Calculated properties

* Mn2Ni3Ag (P4/mmm): WC density of states within about 0.2 eV of the Fermi energy 0.604 states/eV per atom, spin polarisation in the vicinity of the Fermi level 8.57 %, maximum site-projected spin moment 3.173 Bohr magnetons
* CdPb2Se3 (#164): SevenNet-l3i5 (machine-learned potential) (remark: without LO-TO splitting) highest optical phonon frequency at Γ 151 cm⁻¹
* InSbO3 (R3m), at 6 GPa: DFT-PBEsol calculated energy gap 3.25 eV
* Sb2GaN2As (#156): DFT-r2SCAN D_calc 6.093 g/cm^3, average nearest-neighbor distance ⟨dNN⟩ 2.176 Å, lattice constant a 4.033 Å, c lattice constant 8.054 Å, mean first-shell distance ⟨R⟩ for the Sb site 2.312 Å
* hexagonal delafossite ScCuO2, -2% [1-100] uniaxial strain: rigid-ion Morse (force field) elastic strain energy 3.195 meV per atom, uniaxial tensile stress (negative in compression) -4.021 GPa
* Mg2BeZnSe4 (#121): HISS+SOC (remark: without LO-TO splitting) highest optical phonon frequency at Γ 468 cm⁻¹
* Cu2CdSnS2Te2 (#42), under 0.5 GPa pressure: DFT-r2SCAN (remark: doubtful: the gap is so narrow that the bands may be crossed or inverted) calculated energy gap 0.05 eV
* Sr2Nb2O7 (C2/m): PET-OMAD-S (machine-learned potential) arithmetic mean of the Voigt and Reuss shear moduli 23.55 GPa, Young's modulus E in the Hill approximation 64.49 GPa, Poisson's ratio (Voigt–Reuss–Hill average) 0.369, longitudinal acoustic velocity (polycrystalline average) 5.283 km s⁻¹, polycrystalline transverse sound velocity 2.407 km s⁻¹, θD from elastic constants 310.8 K
* WPtRu (#129): DFT-PBEsol volume per atom 14.7 Å³/atom
* W3Li2 (#139): DFT-HSE06 density of states within about 0.4 eV of the Fermi energy 0.647 states/eV per atom, highest Gamma-point phonon wavenumber of the calculated cell 435.0 cm⁻¹
* HfCu4Zn (#216): DFT-r2SCAN (remark: doubtful) bulk resistivity at room temperature 26.3 μΩ-cm
* Rb2CaMgAs2 (#115): DFT-HSE06 average electron effective mass 0.18 m0